Simulation summary

1. trigonal SrAg2SeTe (space group P3m1, no. 156): rev-vdW-DF2 formation energy per atom -0.79 eV atom⁻¹
2. monoclinic SrSn5Te6 (space group C2/m, no. 12): PET-OMat-S (machine-learned potential) formation energy per atom -0.52 eV atom⁻¹
3. cubic BaAg4Sn (space group F-43m, no. 216): PET-OMat-S (machine-learned potential) formation energy per atom -0.21 eV atom⁻¹
4. monoclinic PbCd2SeTe2 (space group Cm, no. 8): optB86b-vdW (remark: doubtful: it includes the strain energy of another functional's geometry) formation energy per atom -0.32 eV atom⁻¹
5. monoclinic Al3B5N6Sb2 (space group Pm, no. 6): rev-vdW-DF2 formation energy per atom -0.31 eV atom⁻¹
6. trigonal Rb2NaMnH6 (space group P-3m1, no. 164): SevenNet-0 (machine-learned potential) formation energy per atom -0.18 eV atom⁻¹
7. trigonal W2CoNi2Si4 (space group P3m1, no. 156): LDA formation energy per atom -0.12 eV atom⁻¹
8. C12H12N2Po2 (space group P-1): r²SCAN+D3(BJ) (remark: doubtful: the cell isn't fully relaxed) formation energy per atom 0.01 eV atom⁻¹
9. MnCo2In3 (space group P4/mmm): MS-B86bl (remark: doubtful: it includes the strain energy of another functional's geometry) formation energy per atom 0.13 eV atom⁻¹
10. triclinic Co2PdPtNi5 (space group P-1, no. 2), P-1 order with 0% unlike pairs: r²SCAN formation energy per atom -0.02 eV atom⁻¹
11. orthorhombic Co4SnGe (space group Pmc21, no. 26): PET-OMat-S (machine-learned potential) formation energy per atom 0.00 eV atom⁻¹
12. rhombohedral Cu3In2Sn3 (space group R-3m, no. 166): MACE-MPA-0 (machine-learned potential) formation energy per atom 0.22 eV atom⁻¹
13. rhombohedral Sn5Se3Te2 (space group R-3m, no. 166): GGA-PBEsol formation energy per atom -0.38 eV atom⁻¹
14. tetragonal Sc3ZrAu2 (space group P4/mmm, no. 123): SOGGA11 formation energy per atom -0.57 eV atom⁻¹
15. tetragonal MoRhNiAg (space group P4mm, no. 99): GGA-PBEsol formation energy per atom 0.21 eV atom⁻¹
16. orthorhombic SrIn (space group Cmcm, no. 63): r²SCAN formation energy per atom -0.56 eV atom⁻¹